Crystal; Symmetry; Case; Theory; E_vac − E_CBM [eV]
RbNaMgO₂; -; film, in (001) orientation,, thickness ≈ 9 Å, indices referred to the ordered cell, K substituted for the outermost Rb; rVV10; 2.2
Li3ClI2; Imm2; (100) surface, 8.6 Å film; HSE12s; 1.8